DFT results

interstitial H near the interfaces of the Hf0.5Zr0.5O2/SiO2/Si(001) structure, SiO2 on the top face of Si(001), in the amorphous SiO2 1.6 Å from interface 1, 1-fold Si-coordinated at charge +1, 1-fold at charge -1 | HSE06 (remark: one site in one model; this method missed its lab check) | one third of the trace of the 1H hyperfine tensor A, atom with the most spin, charge state 0: 1453.3 MHz
interstitial H near the a-HfO2/a-Al2O3 interface, 0.3 Å deep in the amorphous Al2O3 measured from interface #2, number of bonds: 1 to O for charge +1 e, 2 to Hf for charge -1 e | HSE06 (remark: one site in one model; this method missed its lab check) | one third of the trace of the 1H hyperfine tensor A, atom with the most spin, charge state 0: 864.8 MHz
H_i close to the Si(110)–SiO2 boundary, 5.2 Å deep in the amorphous SiO2 measured from interface #2, number of bonds: 1 to O for charge +1 e, 1 to Si for charge -1 e | HSE06 (remark: one site in one model; this method missed its lab check) | one third of the trace of the 1H hyperfine tensor A, atom with the most spin, charge state 0: 1448.0 MHz
V_O–2H complex near the interface of a-Al2O3 on a-SiO2, 1.2 Å into the a-Al2O3 from interface 1 | HSE06 (remark: one site in one model; the defect moves or rebonds away from this site; this method missed its lab check) | one third of the trace of the 1H hyperfine tensor A, atom with the most spin, charge state +1: 710.0 MHz
interstitial H near the a-HfO2/a-InGa3Zn2O8 interface, within amorphous InGa3Zn2O8, 4.9 Å off interface 1, attached to 1 O in charge state q = +1, to 1 Ga and 1 Zn in charge state q = -1 | HSE06 (remark: one site in one model; a charge may be bound only by the small cell; this method missed its lab check) | one third of the trace of the 1H hyperfine tensor A, atom with the most spin, charge state 0: 847.6 MHz
H interstitial near where Al2O3 meets the (0001) face of GaN, 4.6 Å from interface 2 into the amorphous Al2O3 layer, N-polar GaN(000-1) in contact with a-Al2O3, +1 charge state bonded to 1 O, -1 charge state bonded to 1 Al | HSE06 (remark: one site in one model; this method missed its lab check) | one third of the trace of the 1H hyperfine tensor A, atom with the most spin, charge state 0: 1248.8 MHz
interstitial H near the a-Al2O3/a-In3GaZn2O8 interface, within amorphous In3GaZn2O8, 0.5 Å off interface 1, attached to 1 O in charge state q = +1, to 1 In and 1 Zn in charge state q = -1 | HSE06 (remark: one site in one model; this method missed its lab check) | one third of the trace of the 1H hyperfine tensor A, atom with the most spin, charge state 0: 1375.4 MHz
V_O–2H complex near the interface of a-Al2O3 on a-InGa3Zn2O8, 0.7 Å into the a-Al2O3 from interface 1 | HSE06 (remark: one site in one model; this method missed its lab check) | one third of the trace of the 1H hyperfine tensor A, atom with the most spin, charge state +1: 667.5 MHz
interstitial H near the interface of amorphous HfO2 on amorphous InGaZn4O7, 2.7 Å into the amorphous HfO2 from interface 1, bonded to 1 O at charge +1, bonded to 1 Ga + 1 Zn at charge -1 | HSE06 (remark: one site in one model; this method missed its lab check) | one third of the trace of the 1H hyperfine tensor A, atom with the most spin, charge state 0: 1333.8 MHz
interstitial H near the a-HfO2/a-In3GaZn2O8 interface, within amorphous HfO2, 0.1 Å off interface 2, attached to 1 O in charge state q = +1, to 1 Hf and 1 In in charge state q = -1 | HSE06 (remark: one site in one model; this method missed its lab check) | one third of the trace of the 1H hyperfine tensor A, atom with the most spin, charge state 0: 1261.2 MHz
interstitial H near the interface of amorphous Al2O3 on β-Ga2O3(-201), 1.2 Å into the amorphous Al2O3 from interface 2, bonded to 1 O at charge +1, bonded to 1 Ga at charge -1 | HSE06 (remark: one site in one model; this method missed its lab check) | one third of the trace of the 1H hyperfine tensor A, atom with the most spin, charge state 0: 1111.5 MHz
near-interface H interstitial at coherently strained Al0.5Ga0.5N on GaN(0001), 2.4 Å into the Al0.5Ga0.5N from interface 1, the Ga face, (0001), of GaN against Al0.5Ga0.5N, bonded to 1 N at charge +1, bonded to 2 Al + 1 Ga at charge -1 | HSE06 (remark: one site in one model; this method missed its lab check) | one third of the trace of the 1H hyperfine tensor A, atom with the most spin, charge state 0: 1169.8 MHz